First-principles data

Crystal & Symmetry & Method & Result \\
\hline
NaTh2P3 & #71 & HSEsol & magnetization M 0.0 μ_B/atom \\
Ta2Te3S & P-3m1 & r²SCAN+rVV10 & ΔHf -0.6 eV per atom \\
Bi3SbS6 & #6 & r²SCAN+rVV10 & atomic volume 26 Å³ per atom \\
ordered CdTe0.75S0.25 & #121 & r2SCAN & atomic volume 33 Å³ per atom \\
ordered Mg0.5Cd0.5S & #115 & HSEsol & ΔHf -1.2 eV per atom \\
Cs2LiCeF6 & #225 & r²SCAN, with the LDA for the positron & perfect-crystal positron annihilation lifetime 182 ps \\
NaRh3O6 & C2/m & r2SCAN & D_calc 5.43 g cm⁻³; E_hull (compound itself excluded from the hull) 89 meV/atom; DOS at the Fermi level 0.50 per eV per atom \\
Li2Sr2AgAsTe2 & P63/mmc & r²SCAN+rVV10 & D_calc 4.87 g cm⁻³; E_hull (compound itself excluded from the hull) 8 meV/atom; cohesion energy 3.59 eV per atom \\
AcBiSc14Te14 & #63 & r²SCAN+rVV10 & ΔHf -1.3 eV per atom \\
K4ZnO3 & #2 & r2SCAN & atomic volume 19 Å³ per atom \\
ordered MoTe1.5Se0.5 & #156 & the study of doping limits (r²SCAN+rVV10, against HSE06's band edges) & n-type doping limit below the conduction band minimum -0.99 eV \\
Th7Zr3O20 & #2 & r2SCAN & K0 165 GPa \\